Calculated properties

We ran LDA on a sheet of Al5InTe3Se3 (remark: doubtful) and found that its electron affinity is 3.75 eV.